## NbMoSe₂S₂ [P6̄m2], (4+4) SL
PBE+D3(BJ) results
atomic volume: 19.2 A^3/atom

## TaS₂, 2D form, two monolayers in the same orientation, sulfur above sulfur
PBE+D3(BJ) results
length of lattice vector a: 3.306 Å
mean nearest-neighbour distance: 2.469 Å
vertical height h between the lowest and highest atoms: 9.623 Å
vertical separation of the two layer centers: 6.483 Å